Calculated properties

r2SCAN run on Y6Se3S2 (C2/m) finished: interband imaginary permittivity ε″ at 0.5 eV = 56, interband imaginary permittivity ε″ at 0.75 eV = 38, interband imaginary permittivity ε″ at 1 eV = 30, interband imaginary permittivity ε″ at 1.25 eV = 27, interband imaginary permittivity ε″ at 1.5 eV = 18, interband imaginary permittivity ε″ at 2 eV = 8.4
r2SCAN run on Rh4PtIn5 (P4/mmm) finished: interband imaginary permittivity ε″ at 3 eV = 10, interband imaginary permittivity ε″ at 5 eV = 8.4
r2SCAN run on Zr2TiCu (P4/mmm) finished: interband imaginary permittivity ε″ at 3 eV = 13, interband imaginary permittivity ε″ at 5 eV = 8.3
r2SCAN run on Sc3N2S (P-3m1) finished: interband imaginary permittivity ε″ at 0.5 eV = 0.04, interband imaginary permittivity ε″ at 0.75 eV = 1.3, interband imaginary permittivity ε″ at 1 eV = 13, interband imaginary permittivity ε″ at 1.25 eV = 19, interband imaginary permittivity ε″ at 1.5 eV = 7.8, interband imaginary permittivity ε″ at 2 eV = 2.6
r2SCAN run on PdPt4Ag4 (I4/mmm) finished: interband imaginary permittivity ε″ at 3 eV = 11, interband imaginary permittivity ε″ at 5 eV = 4.8
r2SCAN run on K3Na4Hg4 (Immm) finished: interband imaginary permittivity ε″ at 3 eV = 0.54, interband imaginary permittivity ε″ at 5 eV = 2.1
r2SCAN run on Zr3Ta (Pmmn) finished: interband imaginary permittivity ε″ at 0.5 eV = 106, interband imaginary permittivity ε″ at 0.75 eV = 70, interband imaginary permittivity ε″ at 1 eV = 52, interband imaginary permittivity ε″ at 1.25 eV = 38, interband imaginary permittivity ε″ at 1.5 eV = 29, interband imaginary permittivity ε″ at 2 eV = 17
r2SCAN run on Heusler ErCu2In finished: interband imaginary permittivity ε″ at 3 eV = 14, interband imaginary permittivity ε″ at 5 eV = 9.1